First-principles data

Al at the Σ13 (320) symmetric tilt grain boundary about [001] in fcc Cu, Γ = 1/0.69 atoms/nm² by RPBE (remark: only its sign in r2SCAN was checked against measurements) => change in ideal work of separation per segregant atom, Rice-Wang thermodynamic model, segregant at its most favourable site on either fracture surface (negative if embrittling) 0.16 eV
Ni(CH2CHCH)(ads) on Ni(111) by r2SCAN+rVV10//rev-vdW-DF2 (remark: the same calculation in rev-vdW-DF2 missed its lab check) => formation energy, ΔE_form, using solid Ni, CH4 gas and H2 gas as references 3.89 eV
HfSiO4 (I41/amd), N on O's site next to a vacancy of O, charge +2, spin 1/2, about Cs symmetry, nucleus: O with 1 Si at 1.63 Å and 2 Hf at 2.12 to 2.30 Å, 2.71 Å from the atom with the most spin, mean of 2 alike by hybrid DFT (HSE06) => ¹⁷O A-tensor eigenvalue of smallest magnitude -7.36 MHz, principal component of A(¹⁷O) with the second-largest magnitude -7.48 MHz, ¹⁷O principal hyperfine coupling constant (largest in magnitude) -23.2 MHz, core contribution to the ¹⁷O Fermi contact term 4.03 MHz
reaction Ti(CH3)(Cp)* → Ti(CH3)* + (Cp)* on N/Ti-terminated TiN(100) by RPBE//rev-vdW-DF2 (remark: this method puts whole depositions too far uphill) => ΔE_rxn (species adsorbed separately) 2.15 eV
beta-Si3N4 (P6_3/m, no. 176), phosphorus substituting for nitrogen, N site type: 3 × Si at mean 1.74 Å, spin polarization 1 μB at q = +1 and 0 μB at q = 0, metastable minimum used for q = +1 by HISS (remark: one charge is never the lowest (negative U)) => ΔQ (+1/0) 3.96 amu^½ Å, maximum atomic displacement between charge states +1 and 0 0.64 angstrom
bare (0001) face of ruthenium, reaction Ru(chd)(CO)3 → C9H7O3Ru* + H* (by C-H scission; Ru(chd)(CO)3 = tricarbonyl(1,3-cyclohexadiene)ruthenium) at a full inhibitor layer of bis(dimethylamino)dimethylsilane (bound by SiMe2(NMe2)2 → SiC6H17N2* + ½ H2; 1.9 per nm²), 1.57 nm² surface unit cell by r2SCAN+rVV10 (remark: an unconfirmed saddle; the inhibitors move aside, over an unknown barrier) => Bader charge of the reacting C atom at the transition state -0.10 e, Bader charge of the reacting H atom at the transition state -0.07 e
a free-standing (011) film of 7 cation layers cut from polar orthorhombic (Pca21) Hf0.5Zr0.5O2, polar axis c, Hf and Zr in alternate planes, bare by r2SCAN+rVV10 (remark: not checked against measurements; includes the effect of the field from its faces' net charge; it may have no barrier to the lower form; only metastable) => slab energy in excess of the bulk crystal divided by the total area of both surfaces 2.040 J m⁻², energy measured from that of the bulk P21/c monoclinic structure 720.3 meV per cation, relative energy (vs. this slab's lowest-energy structure found) 45 meV per cation
polar orthorhombic (Pca21) HfO2 with Y on 6.25% of the cation sites and compensating vacancies on 1.56% of the O sites, single-domain (111) epitaxial film at 0% in-plane biaxial strain, single Hf30Y2O63 SQS, 1 ∥ long axis, 3 ∥ polarization defined relative to the fluorite phase by DFT (LDA) (remark: not checked against measurements) => C11 407 GPa, C22 400 GPa, C33 393 GPa, C23 137 GPa, C13 134 GPa, C12 167 GPa